Simulation summary

LuRu₄B₄ (space group No. 142) by r²SCAN => 2p orbital population per B atom (occupied states) 2.4, occupied B 2p band center relative to the Fermi level -4.36 eV
Ba₂SnTe₂F₂ (space group No. 115) by r²SCAN+rVV10 => 5p orbital population per Ba atom (occupied states) 6.0, centroid of the occupied Ba 5p PDOS (E_VBM = 0) -13.16 eV, 5s orbital population per Sn atom (occupied states) 2.0, centroid of the occupied Sn 5s PDOS (E_VBM = 0) -5.87 eV, 5p orbital population per Sn atom (occupied states) 1.8, centroid of the occupied Sn 5p PDOS (E_VBM = 0) -3.21 eV
C₇H₅N₃OS (space group No. 14) by r²SCAN+rVV10 => 2p orbital population per N atom (occupied states) 3.4, centroid of the occupied N 2p PDOS (E_VBM = 0) -5.06 eV, 3p orbital population per S atom (occupied states) 4.3, centroid of the occupied S 3p PDOS (E_VBM = 0) -1.37 eV
CoCuSn₄ (space group No. 123) by r²SCAN => 3d orbital population per Co atom (occupied states) 8.0, occupied Co 3d band center relative to the Fermi level -1.72 eV, 3d orbital population per Cu atom (occupied states) 9.7, occupied Cu 3d band center relative to the Fermi level -3.83 eV, 5s orbital population per Sn atom (occupied states) 1.5, occupied Sn 5s band center relative to the Fermi level -7.57 eV